Computed values

Crystal  Symmetry  Method  Remark  net magnetization [μB per atom]
CaFe7O12  Im-3  DFT (r2SCAN)  not the ground state  1.25